First-principles data

With DFT-HSE06, we obtain for a Mn atom occupying a Cr lattice site in tetragonal CCr2LaSi2 (space group P4/mmm) (1 in 8) (remark: doubtful) a substitution energy of -3.95 eV.
With r²SCAN+rVV10, we obtain for Ti substituting for Cr in AlB2-type CrB2 (space group P6/mmm) (1 in 8) (remark: doubtful: it includes the strain energy of another functional's geometry) a substitution energy of -2.35 eV.
Calculations on monoclinic Pt2TiZn2 (001) (space group C2/m) (4.4 Å film) with DFT-PBEsol yield a theoretical band gap of 0.00 eV.
With DFT-PBEsol, we obtain for hexagonal Al2CuPtTi2 (space group P-6m2) a minimum optical phonon frequency ω_min at the Γ point (imaginary modes negative) of 81.19 cm⁻¹.
With DFT-r2SCAN, we obtain for a Sn atom occupying a Mg lattice site in γ-magnesium orthosilicate (1 in 16) a theoretical largest gap near E_F of 2.671 eV and a theoretical HOMO-LUMO gap of 2.422 eV. Experimentally, undoped Mg2SiO4 (forsterite, Pnma) has an optical gap of 7.5 eV (single crystal, onset of absorption, possibly excitonic, band gap may be higher, optical transmission).
With r²SCAN+rVV10, we obtain for a Cr atom occupying a Hg lattice site in tiemannite (mercury selenide) (1 in 16) a substitution energy of -0.16 eV.
Calculations on a Ni atom occupying a Ga lattice site in tetragonal Ga2Se2Te (space group I41md) (1 in 16) with r²SCAN+rVV10 (remark: doubtful: it includes the strain energy of another functional's geometry) yield a substitution energy of 2.02 eV.
Calculations on triclinic F7HO2V4 (space group P1) with DFT-PBEsol yield a shear modulus (VRH average) of 40.68 GPa, an aggregate Young's modulus Y (VRH) of 104.3 GPa, a highest Γ-point phonon frequency of the simulation cell of 1559 cm⁻¹, a largest local magnetic moment (spin contribution) of 1.557 Bohr magnetons, a Poisson's ratio (Voigt–Reuss–Hill average) of 0.282 and a longitudinal sound velocity v_l (polycrystalline) of 5.897 km/s.
Calculations on a Te atom occupying a P lattice site (site 3 of 7) in rhombohedral Al2Ga6NP7 (space group R3m) (1 in 21) with DFT-PBEsol (remark: doubtful: it relaxed to a cell whose proportions differ from the given one's by over 8%) yield a theoretical largest gap near E_F of 0.238 eV and a theoretical HOMO-LUMO gap of 0.000 eV.
Calculations on monoclinic Cd3SSeTe (space group Cc) with EV93 yield a m_e* of 0.13 m0.
With DFT (LDA), we obtain for Cu3AgN4C4O4 (space group P-1) (remark: doubtful: it includes the strain energy of another functional's geometry) a mixing energy relative to AgNCO and CuNCO in the Cmcm structure of -8.275 meV atom⁻¹.
Calculations on Ru substituting for Fe in FeIr7 (space group I4/mmm) (1 in 4) with DFT-HSE06 yield a D(E) averaged from about 0.4 eV below to about 0.4 eV above E_F of 0.570 states/eV per atom, a spin polarization P close to the Fermi level of 0.97 % and a largest local magnetic moment (spin contribution) of 3.733 Bohr magnetons.
Calculations on Ba substituting for Cs in Cs2MgSnTe4 (space group I-42m) (1 in 8) with SevenNet-0 (machine-learned potential) yield a substitution energy of -1.29 eV.
With RPA@r²SCAN, we obtain for tetragonal ordered Na0.5Li0.5S (space group I-4m2) (remark: doubtful: it includes the strain energy of another functional's geometry) a mixing energy relative to LiS and NaS in the I4/mmm structure of 56.35 meV atom⁻¹.
With TM, we obtain for neutral antisite Y on the In sublattice in tetragonal In2Pd9Y (space group P4/mmm) (24-atom cell) a D(E) averaged from about 0.4 eV below to about 0.4 eV above E_F of 0.656 states/eV per atom.
With DFT-r2SCAN, we obtain for tetragonal CaGe2Pd4 (001) (space group P42/mnm) (5.8 Å film) an average distance from each atom to its closest neighbor of 2.545 angstrom, a slab thickness between the outermost nuclei of 3.885 angstrom and a shortest nearest-neighbor distance of 2.448 angstrom.